DFT results

an O vacancy in amorphous In-Ga-Zn oxide (In:Ga:Zn = 1:1:2) (mean over 5 sites with 1 In + 1 Ga + 2 Zn around the O site, Fermi level at the conduction band minimum, against ½O2) was studied in DFT-HSE06 (remark: a learned potential made the glass; not checked against measurements), where its E_f (q = +2) equals 3.60 eV.